Calculated properties

We ran vdW-DF2 on WLi2OF5 (#8) and found that its electronic density of states near the Fermi level (within about 0.2 eV) is 0.585 states/eV per atom. When Ga2V2Y (#139) is calculated with HSE06, the electronic density of states near the Fermi level (within about 0.2 eV) is 0.738 states/eV per atom.